DFT results

crystal	symmetry	case	method	result
Hg6GeS8	P-42m, tetragonal	-	r²SCAN+rVV10	shear modulus 14 GPa; modulus of elasticity 38 GPa
ordered BeTe0.75Se0.25	I-42m, tetragonal	start: r²SCAN	G0W0 from r²SCAN	minimum direct band gap Eg (G0W0 on r2SCAN) 3.37 eV; ΔEg (direct minus fundamental, G0W0 from r²SCAN) 0.00 eV
Mg2Hg8SeS9	P1, triclinic	-	DD-RSH-CAM with spin-orbit coupling	calculated bandgap 1.30 eV
CdIn2Te4	I-42m	-	r²SCAN+rVV10	B0 30 GPa